At the optB88-vdW level, TlGaF6 in R-3, rhombohedral ((0001) in-plane biaxial strain of +3%, no out-of-plane cell relaxation) shows a theoretical band gap of 2.7 eV.
According to r2SCAN meta-GGA, Be2Zn5S7 in R3m, rhombohedral (+2% (0001) biaxial strain) has a hole mass (harmonic mean over directions) of 0.590 m_e, an energy relative to the unstrained cell of 7.370 meV/atom and a mean in-plane stress, positive in tension of 3.164 GPa.